First-principles data

1. otherwise H-terminated Si(111), band of the Si-Si stretch of SiH2 bonded to two Si (mixed with the Si-Si stretch of SiH3 bonded to Si; one mode per cell) at the reacting site after the step Si2H6(g) → Si2H5* + H* (at two neighbouring top atoms (bare Si and bare Si)), cell covering 1.2 square nanometres: PBEsol (remark: the product may have lower forms) mean length of the stretching bonds 2.350 Å
2. reaction Ru(dmbd)(CO)3* → Ru(CH3C(CH2)C(CH2)CH2)(CO)3* + H* on Al-terminated RuAl(100) precovered with 1.2 dmbd per nm², 1.61 nm² cell, dmbd: 2,3-dimethylbutadiene: harmonic transition-state theory on RPBE//rev-vdW-DF2 (remark: the barrier may be far too high, as the path may not begin at the reactant's lowest pose; may be too fast, as any rise to the separated fragments isn't counted; the reactant is unbound in this method, so this means little) log10 of the forward rate constant in s⁻¹ (200 °C) -6.8, log10 of the forward rate constant in s⁻¹ (300 °C) -3.5, log10 of the forward rate constant in s⁻¹ (400 °C) -1.1
3. HfCp(NMe2)3 adsorbed on bare monoclinic HfO2(001), molecularly adsorbed at 0.95 per nm²: rev-vdW-DF2//r2SCAN+rVV10 (remark: not checked against measurements; partly dissociated, with a bond stretched by over 18%; the surface is metastable, as it has a lower form; a bond of the surface opens) adsorption energy (negative if bound) -3.29 eV
4. MgO, complex of a N substitutional on O and an O vacancy defect, charge +2, spin 1/2, about C2 symmetry, nucleus: O with 6 Mg at 2.09 to 2.12 Å, 3.02 Å from the atom with the most spin, mean of 2 alike: r2SCAN on HSE06 geometries quadrupole coupling eQVzz/h of ¹⁷O -0.30 MHz, net spin on the atom (in its Voronoi cell) 0.021 electrons
5. zinc-blende SiC, vanadium substitutional on Si, 3C polytype, charge 0, spin 1/2, about D2d symmetry, nucleus: Si with 4 C at 1.87 to 1.89 Å, 3.1 Å from the atom with the most spin, mean of 8 alike: DD-PBE0 on HSE06 geometries net spin on the atom (in its Voronoi cell) 0.008 electrons
6. substrate-free ZrO2 film with a thickness of 8 cation layers, cut parallel to the (101) plane of the polar Pca21 crystal, pristine surfaces, polar along [001], lateral lattice parameters relaxed, initial cell areas, faces identified by the initial polarization: one-shot HSE06 on r2SCAN+rVV10 orbitals and geometries (remark: not checked against measurements; the film left that phase as it relaxed, and what it became depends on the search) excess energy per surface area (mean of both faces, relative to the crystal) 1.521 J/m²
7. Ga3AlP4 (P-43m), interstitial Mo, an ordered alloy: DD-RSH-CAM (remark: a lower state may be missing; this method missed its lab check on levels) emission width at 300 K (electron capture at charge +1) 0.23 eV
8. HfZrO4 (#7), complex of a Sr substitutional on Hf and a Ta substitutional on Hf, defect with net charge -1 in the polar orthorhombic polymorph, (001) planes occupied alternately by hafnium and zirconium: r²SCAN Bader charge of O (one atom 3.7 Å from the defect's centre) -1.31 e, Bader charge of O (one atom 3.8 Å from the defect's centre) -1.34 e, Bader charge of O (one atom 3.9 Å from the defect's centre) -1.34 e, Bader charge of O (one atom 4.0 Å from the defect's centre) -1.32 e, Bader charge of O (mean over 2 atoms 4.2 Å from the defect's centre) -1.33 e
9. α-Ga2O3 (R-3c) with Hf on 3.12% of the Ga sites (1.3×10²¹ cm⁻³), periodic array of neutral dopants, at the undoped r2SCAN lattice, no spin-orbit coupling: LAK on r2SCAN geometries (remark: not checked against measurements) number of free electrons per dopant 1
10. TiF4 + BBr3 → TiBrF3 + BBr2F (gas-phase ligand exchange): ωB97M-V//ωB97X-D3(BJ) (remark: not checked against measurements) activation enthalpy at 298 K (from separated reactants, singlet path) 14.6 kJ/mol
11. diffusion of the pair of substitutional B and a vacancy on Si sites along the Σ5 (310)[001] symmetric tilt grain boundary in fluorite NiSi2: PBEsol (remark: not checked against measurements; a path might leave an antisite behind; a lower path may exist) migration barrier (along [1-30]) 1.72 eV
12. amorphous InGaZnO4 with 6.9 OH per nm², band of the bend of OH bonded to Ga and In (one mode per cell) at the reacting site before the step O-HfCl3* + H2O → O-HfCl2(OH)* + HCl (earlier: HfCl4 binds at O-H and loses Cl as HCl), 1.2 nm² cell: r2SCAN+rVV10 (remark: not checked against measurements; one small patch, and a learned potential made the glass; other bonds also changed, which the equation doesn't show) infrared intensity (per cell, field normal to the surface) 8.4 km/mol
13. Zn-doped polar orthorhombic Hf0.5Zr0.5O2 (Pca2₁) with Zn on 3.12% of cation sites and charge-compensating vacancies on 1.56% of O sites, (001) thin film, in-plane biaxial strain -2%, one Zr16Hf15ZnO63 quasirandom supercell, homogeneous ferroelectric switching along the Pbcm path in which O²⁻ penetrates the cation planes: r2SCAN+rVV10 (remark: this method missed its lab check; real films switch at far lower fields) intrinsic coercive field from the path's steepest slope (forward) 17.0 MV/cm, intrinsic coercive field from the path's steepest slope (backward) 17.8 MV/cm
14. gallium zinc oxide (amorphous, 1 Ga per 5 Zn), O atom (bonded to 4 Zn; 3.19 Å from the defect) at interstitial H (charge +1; as a hydroxyl; nearest metals Zn at 2.4 Å, Ga at 2.5 Å, Zn at 2.6 Å, Zn at 2.6 Å and Zn at 2.8 Å): HSE06 on r2SCAN geometries (remark: such values missed their lab check; a learned potential made the glass; includes a lasting rearrangement of the glass) quadrupole coupling C_Q of ¹⁷O 2.75 MHz
15. Cl substituting for Ni at the coincidence interface of Si-terminated NiSi2(111) with O-terminated α-quartz SiO2(0001), one solute atom per 0.88 nm², matched at 7:4 surface cells, rotated by 19.1°, SiO2 strained by 2.4% and 2.4%: PBEsol (remark: the same calculation in r2SCAN missed its lab check; an idealized interface, with no sites tried inside the SiO2; the partner has distorted; a lower, rearranged form isn't counted; the conductor would break within itself first; the bare oxygen-rich face may have a lower form) Rice-Wang change in the work of separation per solute atom (negative if embrittling) (solute on the NiSi2 fracture surface) -1.13 eV
16. WSi2 (#139), interstitial C atom, energetically preferred site, C with 3 Si and 2 W neighbors: r²SCAN (remark: rough, from a coarse k-mesh) relaxation volume 9.8 Å³
17. reaction of adsorbed cyclo[CCH(O)CH2CH2CHCHCH2CH2] with adsorbed O to adsorbed cyclo[CCH(O)CH2CH2CCHCH2CH2] and OH on Rh(100): optB88-vdW//rev-vdW-DF2 (remark: the same calculation in rev-vdW-DF2 missed its lab check) activation barrier from the separately adsorbed reactants 1.22 eV
18. aqueous conversion of [Y(C6H4O2)2(H2O)4]⁻ (square antiprismatic, singlet, ligand bound by 4 phenolic O) to [Y(C6H4O2)2(H2O)5]⁻ (dodecahedral, singlet, ligand bound by 3 phenolic O), balanced by liquid water; ligand, in any protonation state: catecholate: ωB97M-V/SMD//B3LYP-D4 with no outer waters (remark: not checked against measurements) standard Gibbs energy change at 25 °C 18.3 kJ/mol
19. W diffusion in the Σ9 symmetric tilt grain boundary of fcc Ir with (221) boundary plane and [1-10] tilt axis: PBEsol (remark: the same calculation in r2SCAN missed its lab check) migration barrier of the pair of substitutional W and a vacancy on Ir sites (along [1-10]) 2.00 eV, migration barrier of the pair of substitutional W and a vacancy on Ir sites (along [11-4]) 2.18 eV, migration barrier of the W interstitial or interstitialcy (along [1-10]) 1.69 eV, migration barrier of the W interstitial or interstitialcy (along [11-4]) 2.23 eV
20. hydrogen interstitial defect in amorphous In-Ga-Zn oxide of metal composition In:Ga:Zn = 3:2:1, model 1 (174 atoms/cell): DD-PBE0 + transition-state theory with r2SCAN prefactors (remark: a learned potential made the glass; the activation energy is too high, to judge by measurements) activation energy of the defect's diffusivity (charge +1, 100 to 400 °C) 1.09 eV, log10 of the diffusivity's Arrhenius prefactor in cm²/s (charge +1, 100 to 400 °C) -2.0
21. beta-Ga2O3 (#12), complex of a Mg substitutional on Ga and a native Ga interstitial, most stable configuration of each charge state: r²SCAN (remark: one charge would lose its carrier to a band; not checked against measurements) transition level above valence band (+2/0) 3.27 eV, pressure coefficient of the transition level's height above the valence band (+2/0) 40 meV/GPa, pressure coefficient of the transition level's depth below the conduction band (+2/0) 5 meV/GPa
22. gallium zinc oxide (amorphous, 1 Ga per 1 Zn), Ga atom (bonded to 4 O; 3.53 Å from the defect) (the lower in shift of 2 such) at an O vacancy with one H 2.4 Å away (charge -1; as H on metal; the missing O was bonded to 1 Ga and 2 Zn; the metals nearest to the vacant site are Ga at 1.4 Å, Zn at 1.6 Å, Zn at 1.7 Å, Ga at 3.3 Å and Ga at 3.4 Å): r²SCAN (remark: not checked against measurements; a learned potential made the glass; metals trap two of the electrons; without the cell's charged background, about 0.2 eV higher per unit of positive charge; with the core hole its sign may differ) initial-state Ga 1s binding-energy shift (relative to its element's mean in the defect-free film) 0.09 eV, initial-state Ga 1s binding-energy shift (relative to the same atom without the defect) 0.13 eV
23. W (#229), randomly distributed substitutional Cu on W sites, 12.0 for every 100 atomic sites of the perfect crystal: LDA on PBEsol geometries density of states at the Fermi level 0.54 states/(eV atom)
24. amorphous In-Zn oxide (In:Zn = 1:2), Zn atom (neighbours O at 1.95, 1.96 and 2.02 Å; H at 1.62 Å; nearest metal Zn at 2.65 Å; 1.62 Å from the defect) at an O vacancy holding one H (charge -1; as H on metal; the missing O was bonded to 3 Zn; nearest metals Zn at 1.7 Å, Zn at 1.7 Å, Zn at 2.8 Å, Zn at 3.1 Å and In at 3.1 Å): HSE06 on r2SCAN geometries (remark: such values missed their lab check; a learned potential made the glass; it may ionize in a larger cell; metals trap two of the electrons, and in HSE06 such forms are almost never as stable as charge +1; includes a lasting rearrangement of the glass) quadrupole coupling C_Q of ⁶⁷Zn 19.2 MHz, field-gradient asymmetry η 0.84